- bare NiSi(010), in the setting Pnma, whose b is the shortest axis, surface Si atom (bonded to 4 Ni and Si, and to Si of the adsorbate; 0.2 Å above the adsorbate-free surface's top heavy atom; one of 2 alike) beside reacted SiF2 (split into FSi (on Ni and Si) and F (on Si)), coverage 0.89 per nm²: r²SCAN+rVV10 (remark: the thin slab distorts; the surface is metastable, as it has a lower form; other products may be lower) smallest bonded Si–Ni distance 2.27 Å, longest Si–Ni bond length 2.48 Å, interatomic distance between bonded Si atoms 2.55 Å, bond distance r(Si–Si) to the adsorbate 2.38 Å